Compound	Symmetry	System	Functional	Electron work function [eV]
ScZrGe (001)	P4/nmm	22.5 Å thick	rev-vdW-DF2	3.37
La3Ag2Zn	-	(110)-oriented slab, ~11 Å slab cut parallel to {110} of the cubic parent structure, with Y occupying the outermost La sites	vdW-DF2	3.65
Cu3In	P63/mmc	(0001) surface, 6.4 Å film	MS-PBEl	4.43
YbPtSb	F-43m	(110) surface, 4.6 Å film	HSE06	3.33